First-principles data

formula & symmetry & case & method & remark & result \\
\hline
α-cristobalite SiO2(101) surface with 4.9 single silanol groups per nm² & - & band of the O-H stretch of weakly hydrogen-bonded OH bonded to Si (2 modes per cell) at the reacting site before the step O-HfCl3* + HCOOH → O-HfCl2(O2CH)* + HCl (earlier: HfCl4 binds at O-H and loses Cl as HCl), cell covering 1.6 square nanometres & PBEsol & such values missed their lab check in r2SCAN+rVV10 & harmonic wavenumber (intensity-weighted mean) 3598 cm-1 \\
adsorbate-free Si(100) with tilted dimers in a p(2×2) arrangement & - & band of the C-C stretch of CH3 bonded to C (mixed with the rock of CH3 bonded to C; the highest in wavenumber of 3 such; 3 modes per cell) at the reacting site after the step Hf(NEtMe)4 → Hf(NEtMe)3* + NEtMe*, cell covering 1.2 square nanometres & rev-vdW-DF2 & the product may have lower forms & harmonic wavenumber (intensity-weighted mean) 1033 cm-1 \\
bare Mo(110) & - & band of the symmetric C-H stretch of CH2 bonded to C and Zn (one mode per cell) at the reacting site after the step ZnEt2 → ZnEt* + Et*, 1.1 nm² cell & PBEsol & such values missed their lab check in r2SCAN+rVV10; the product may have lower forms & harmonic wavenumber 2942 cm-1 \\
HfO2 & Pca21 & N on O's site next to N on O's site, charge +1, at a 3-fold site of O, C1 symmetry, local vibrational mode: the only one, mainly a stretch of N-N & PBEsol at r²SCAN's lattice & its lab check passed, but had no case like this & harmonic wavenumber 1110 cm-1 \\
β-Si3N4(0001) (NH2: 6.0 nm⁻², NH: 6.0 nm⁻²) & - & band of the bend of NH bonded to Hf and Si (one mode per cell) at the reacting site after the step N-Hf(NH2)(NEtMe)2* + NH3 → N-Hf(NH2)2(NEtMe)* + HNEtMe (earlier: Hf(NEtMe)4 binds at N-H and loses NEtMe as HNEtMe, then NH3 replaces the grafted group's NEtMe with NH2, releasing HNEtMe), cell covering 1.5 square nanometres & r²SCAN+rVV10 & such values missed their lab check in r2SCAN+rVV10; the product may have lower forms & harmonic wavenumber 988 cm-1 \\
p(2×2)-O on Ru(0001) at a quarter monolayer in hcp hollows & - & band of the wag of CH2 bonded to C and two Ru (mixed with the rock of CH3 bonded to C; one mode per cell) at the reacting site after the step ZnEt2 → ZnEt* + Et*, cell covering 1.0 square nanometres & r²SCAN+rVV10 & such values missed their lab check in r2SCAN+rVV10; the product may have lower forms & harmonic wavenumber 1154 cm-1 \\
bare Ir(111) & - & band of the skeletal bend at CH bonded to two C and Pt (mixed with the skeletal bend at C bonded to three C; the higher in wavenumber of 2 such; one mode per cell) at the reacting site after the step Pt(MeCp)Me3 → Pt(MeCp)Me2* + Me*, 1.0 nm² cell & r²SCAN+rVV10 & such values missed their lab check in r2SCAN+rVV10; other bonds also changed, which the equation doesn't show; the product may have lower forms & harmonic wavenumber 584 cm-1 \\